DFT results

* CaCu2Ga3 (P6/mmm): DFT (r2SCAN) density of states N(E) averaged over approximately EF ± 0.2 eV 0.235 states/eV per atom
* potassium zinc fluoride K₃ZnF₆ (P1̄), +1.5% (001) biaxial strain: hybrid DFT (HSE06) (remark: doubtful: a missing or small moment may come from starting with too little spin, or none) density of states N(E) averaged over approximately EF ± 0.2 eV 0.561 states/eV per atom
* intermetallic TaAl₂ (Cmcm): LDA (VWN) density of states N(E) averaged over approximately EF ± 0.2 eV 0.342 states/eV per atom
* intermetallic Ca₂Mg₃Pd₂ (C2/m), +2% (001) biaxial strain, out-of-plane dimension fixed: DFT (r2SCAN) density of states N(E) averaged over approximately EF ± 0.2 eV 0.495 states/eV per atom, total energy per atom referenced to zero strain 5.992 meV/atom, mean in-plane stress σ∥ (positive = tensile) 1.980 GPa
* intermetallic HfZrMoRh (P4mm): DFT-PBEsol density of states N(E) averaged over approximately EF ± 0.2 eV 0.818 states/eV per atom, Fermi velocity averaged over the Fermi surface 3.350 10⁵ m/s, Hill-averaged shear modulus GH 56.09 GPa, polycrystalline Young's modulus (Hill) 152.4 GPa, second-order elastic constant C11 238.2 GPa, second-order elastic constant C12 180.3 GPa
* tungsten tantalum vanadium carbide WTa₂V₃C₃ (P3m1): DFT-PBEsol density of states N(E) averaged over approximately EF ± 0.2 eV 0.433 states/eV per atom, Hill-averaged shear modulus GH 138.1 GPa, polycrystalline Young's modulus (Hill) 351.8 GPa, second-order elastic constant C11 493.6 GPa, second-order elastic constant C12 146.1 GPa, second-order elastic constant C13 143.5 GPa
* intermetallic Pd₃Au (I4/mmm), 4 GPa: DFT (r2SCAN) density of states N(E) averaged over approximately EF ± 0.2 eV 1.473 states/eV per atom, Fermi velocity averaged over the Fermi surface 2.523 10⁵ m/s
* Zr2AgAs4 (P-4m2): DFT (r2SCAN) density of states N(E) averaged over approximately EF ± 0.2 eV 0.169 states/eV per atom
* intermetallic Mn₂FeAl (P4/mmm), at the lattice parameters of Mn₂FeGa: WC density of states N(E) averaged over approximately EF ± 0.2 eV 0.807 states/eV per atom, Fermi velocity averaged over the Fermi surface 2.601 10⁵ m/s, spin polarization around the Fermi energy 6.00 %, maximum local spin moment 1.887 μB
* intermetallic La₄Mg₃Ga (R3̄m), 3 GPa: BEEF-vdW density of states N(E) averaged over approximately EF ± 0.2 eV 1.026 states/eV per atom
* HfSn2 (Cmcm), -2.25% biaxial strain in the (001) plane: HISS density of states N(E) averaged over approximately EF ± 0.2 eV 0.258 states/eV per atom, total energy per atom referenced to zero strain 10.52 meV/atom, mean in-plane stress σ∥ (positive = tensile) -3.555 GPa
* barium iridium oxide Ba₂IrO₄ (I4/mmm): LAK density of states N(E) averaged over approximately EF ± 0.2 eV 0.504 states/eV per atom
* cobalt rhodium fluoride CoRhF₆ (R3̄): DFT (r2SCAN) density of states N(E) averaged over approximately EF ± 0.2 eV 0.607 states/eV per atom, spin polarization around the Fermi energy -97.94 %, maximum local spin moment 2.990 μB
* CNTiV (P4/nmm): AM05 density of states N(E) averaged over approximately EF ± 0.2 eV 0.516 states/eV per atom
* intermetallic Ti₄Al (I4/m): hybrid DFT (HSE06) density of states N(E) averaged over approximately EF ± 0.2 eV 0.872 states/eV per atom
* intermetallic TiRhCuGa (F4̄3m): DFT-PBEsol density of states N(E) averaged over approximately EF ± 0.2 eV 0.811 states/eV per atom, Fermi velocity averaged over the Fermi surface 2.799 10⁵ m/s, Hill-averaged shear modulus GH 36.73 GPa, polycrystalline Young's modulus (Hill) 103.2 GPa, second-order elastic constant C11 195.0 GPa, second-order elastic constant C12 175.7 GPa
* ScMoB2 (Amm2): DFT (LDA) density of states N(E) averaged over approximately EF ± 0.2 eV 0.373 states/eV per atom, Fermi velocity averaged over the Fermi surface 4.325 10⁵ m/s
* lithium gold telluride LiAuTe (F4̄3m): DFT-PBEsol density of states N(E) averaged over approximately EF ± 0.2 eV 0.059 states/eV per atom, Hill-averaged shear modulus GH 19.56 GPa, polycrystalline Young's modulus (Hill) 53.17 GPa, second-order elastic constant C11 77.57 GPa, second-order elastic constant C12 55.35 GPa, second-order elastic constant C44 28.57 GPa
* AlSnS2 (R-3m): DFT (LDA) density of states N(E) averaged over approximately EF ± 0.2 eV 0.181 states/eV per atom, Fermi velocity averaged over the Fermi surface 8.393 10⁵ m/s
* titanium gold arsenide Ti₆AuAs₂ (P6̄2m): WC density of states N(E) averaged over approximately EF ± 0.2 eV 0.734 states/eV per atom
* B2 RuSi: TM density of states N(E) averaged over approximately EF ± 0.2 eV 0.114 states/eV per atom
* intermetallic Mg₂Y (I4/mmm): DFT-PBEsol density of states N(E) averaged over approximately EF ± 0.2 eV 0.920 states/eV per atom, Fermi velocity averaged over the Fermi surface 4.224 10⁵ m/s, Hill-averaged shear modulus GH 24.26 GPa, polycrystalline Young's modulus (Hill) 60.60 GPa, second-order elastic constant C11 65.11 GPa, second-order elastic constant C12 21.06 GPa
* zirconium palladium antimonide Zr₂PdSb₃ (P4̄m2), +1.5% (001) biaxial strain: DFT-PBEsol density of states N(E) averaged over approximately EF ± 0.2 eV 0.548 states/eV per atom, total energy per atom referenced to zero strain 5.109 meV/atom, mean in-plane stress σ∥ (positive = tensile) 2.527 GPa
* ordered Al₀.₂₅In₀.₇₅Se (Pm3̄m), at the lattice parameters of AlIn₃Te₄: DFT (LDA) density of states N(E) averaged over approximately EF ± 0.2 eV 0.536 states/eV per atom